Calculated properties

## 6R-PbI2, nanosheet, 1L
LDA results
cleavage energy: 0.12 J/m2